Simulation summary

Q: What does r²SCAN give for monoclinic CdBaLi<sub>2</sub>As<sub>2</sub> [P2/m, #10]?
A: The formation energy from the elements is -0.9 eV atom⁻¹.

Task: estimate the r2SCAN+rVV10 result for orthorhombic LaSbAs [Cmce, #64].
Answer: formation energy from the elements -1.2 eV atom⁻¹